Simulation summary

Crystal & Symmetry & Case & Functional & Remark & Result \\
\hline
m-HfO2 & - & (Sn_Hf–N_i) defect complex, global-minimum configuration found for each charge state & r2SCAN & not checked against measurements & relaxation volume in charge state -3 with the Fermi level at the valence band maximum 9.5 Å3; relaxation volume (charge state -3, electron reservoir at the CBM) 6.8 Å3; change in formation energy per unit tensile biaxial strain in the (001) plane for charge state -3 with the Fermi level at the valence band maximum -12 meV/%; strain derivative of the defect formation energy under uniaxial tension along [100], charge state -3, Fermi level at the VBM -106 meV/% \\
sapphire (Al2O3) & - & (Cl_O–Zr_Al) defect complex, global-minimum configuration found for each charge state & DD-r2SCAN & the spin is unsure; not checked against measurements & relaxation volume ΔV_rel of the 0 charge state 24.3 Å3 \\
4H-SiC & P63mc & B on Si's site next to vanadium (V, which isn't a vacancy) on Si's site, in its lowest form at each charge & r2SCAN & not checked against measurements & relaxation volume ΔV_rel of the 0 charge state -4.4 Å3; dE_f/dε for biaxial strain in the (001) plane, tension positive, q = 0 98 meV/%; strain derivative of the defect formation energy for uniaxial stress along [100] (tensile strain positive), charge state 0, minimum over defect orientations 33 meV/%; maximum ∂E_form/∂ε over orientations, uniaxial tension along [100] with lateral relaxation, charge state 0 42 meV/% \\